{"formula": "C2H5NO2", "sg": "P21", "case": "at 4 GPa", "xc": "DFT (LDA)", "remark": "doubtful: it includes the strain energy of another functional's geometry", "ΔH relative to P31 [meV atom⁻¹]": -1.43}